At the ωB97M-V//r2SCAN+rVV10 level, the reaction O-H* + Ru(chd)(CO)3 → O-Ru(CO)3(chd·H)* (Ru(chd)(CO)3 = tricarbonyl(1,3-cyclohexadiene)ruthenium) at a full inhibitor layer of (dimethylamino)trimethylsilane (bound by SiMe3(NMe2) + H* → SiC3H9* + C2H7N; 2.8 per nm²) on amorphous SiO2 with 4.1 OH per nm² (1.45 nm² cell) (remark: not checked against measurements; from a constrained structure, not a true saddle; one patch of a glass that a learned potential made; the slab has a lower form) shows an energy of the transition state with respect to the separated reactants of 4.14 eV, a barrier height measured from the adsorbed state of 4.77 eV and an increase in TS energy caused by the inhibitor, relative to the uninhibited surface, each at its best site of 4.24 eV.